| formula | symmetry | case | functional | remark | result |
|---|---|---|---|---|---|
| InAlSe2 | I4/mcm | electrons | r²SCAN+SOC | The undoped crystal's own electrons and holes change the coefficient by 10 μV/K or more up to 10²⁰ per cm³ at 300 K, up to 10²⁰ at 600 K and up to 10²⁰ at 900 K, and the second set's often at heavier doping and lower temperature too. Those values, of which some even have their sign reversed, hang on the overlap, and on giving electrons and holes the same relaxation time. r2SCAN can close a real gap. HSE06 gives these bands no gap | thermopower at 900 K for a doping level of 1e+18 cm⁻³ 1 uV/K; thermopower at 900 K for a doping level of 1e+19 cm⁻³ 0 uV/K; thermopower at 900 K for a doping level of 1e+20 cm⁻³ -11 uV/K; thermopower at 900 K for a doping level of 1e+21 cm⁻³ -20 uV/K |
| Ca(HSeO3)2·H2O | P-1, no. 2 | CB electrons | r²SCAN+SOC | - | thermopower at 900 K for a doping level of 1e+18 cm⁻³ -709 uV/K; thermopower at 900 K for a doping level of 1e+19 cm⁻³ -510 uV/K; thermopower at 900 K for a doping level of 1e+20 cm⁻³ -312 uV/K; thermopower at 900 K for a doping level of 1e+21 cm⁻³ -117 uV/K |
| In2AlP3 (indium aluminum phosphide) | I-4m2, no. 119 | at 300 K | r2SCAN | - | frequency at which the normalised accumulated lattice thermal conductivity for 100 nm crystallites reaches 50% 76 1/cm; frequency at which the normalised accumulated lattice thermal conductivity for 100 nm crystallites reaches 90% 184 1/cm |
| Ga2Al2GeO8 | C2/m, no. 12 | at 300 K | r2SCAN | - | median v_g (heat carriers, highest-κ direction) 3.3 km s⁻¹; median phonon lifetime (heat-carrying modes, κ_max direction) 11 ps |
| K2LiVO4 (potassium lithium vanadium oxide) | C2/m, no. 12 | - | r2SCAN | - | linear strain along a (%) per 1% increase in volume 0.54; Δb/b (%) per 1% ΔV/V 0.17; axial strain ε_c (%) at a volume strain of 1% 0.28 |
| Rb2MoAs2O9 | P-1, no. 2 | - | r2SCAN | - | high-frequency dielectric constant ε_∞ 2.89; phonon contribution to the static permittivity 5.95; index of refraction (n) 1.70; n_max − n_min 0.147; reflectivity below the band gap 0.067; optical polarizability 22.0 Å³ per formula unit |
| C12A7 | I-4, no. 82 | - | r2SCAN | - | electron polaron coupling constant α 4.71; polaron binding energy for electrons 192 meV; polaron effective mass m*_p (electron) 1.8 m0; Fröhlich coupling constant α for holes 48.3; mean polar LO phonon energy 38 meV |
| BaAlSiH | P3m1 | - | r2SCAN | - | ordinary index of refraction n_o (E ⊥ c) 3.584; index of refraction for c-polarized light 3.226 |
| SrLaTa2O3N3 | P1, no. 1 | - | r2SCAN | - | spontaneous electric polarisation (P_s) 47.9 μC cm⁻²; upper bound on the polarization switching barrier 8.2 meV atom⁻¹; upper bound on the polar well depth 8.2 meV atom⁻¹; upper limit of the intrinsic coercive field 3.2 MV/cm; E_nonpolar − E_polar 8.2 meV atom⁻¹ |
| yttrium borate | Cmcm, no. 63 | - | r2SCAN | - | E_form -3.4 eV per atom |
| MgCd4S5 (magnesium cadmium sulfide) | I-4, no. 82 | positive charge carriers (holes) | HSE06+SOC | - | thermopower at 600 K for a doping level of 1e+18 cm⁻³ 703 uV/K; thermopower at 600 K for a doping level of 1e+19 cm⁻³ 505 uV/K; thermopower at 600 K for a doping level of 1e+20 cm⁻³ 310 uV/K; thermopower at 600 K for a doping level of 1e+21 cm⁻³ 134 uV/K |
| CoTiTeO6 | P-31c, no. 163 | at 300 K | r²SCAN+U | - | Λ_median of heat-carrying phonons 34 nm; median velocity of the phonons responsible for heat conduction 3.3 km s⁻¹; median phonon lifetime (heat-carrying modes) 8.8 ps |
| SrLa5F17 | P1 | - | r2SCAN | - | longitudinal e_max 0.53 C/m²; magnitude of the hydrostatic piezoelectric strain constant 3.3 pC/N |
| Sr6SnO8 (strontium tin oxide) | Fm-3m, no. 225 | positive charge carriers (holes) | r²SCAN+SOC | - | thermopower at 900 K for a doping level of 1e+18 cm⁻³ 845 uV/K; thermopower at 900 K for a doping level of 1e+19 cm⁻³ 646 uV/K; thermopower at 900 K for a doping level of 1e+20 cm⁻³ 448 uV/K; thermopower at 900 K for a doping level of 1e+21 cm⁻³ 253 uV/K |
| MgPdBi | F-43m | - | r2SCAN | - | superconducting Tc (mu* = 0.10) 0.18 K; superconducting Tc (mu* = 0.16) 0.00 K |
| ZnNiTiO4 | Imma | at 300 K | r²SCAN+U | - | Λ_median of heat-carrying phonons 79 nm; median velocity of the phonons responsible for heat conduction 3.6 km s⁻¹; median phonon lifetime (heat-carrying modes) 21 ps |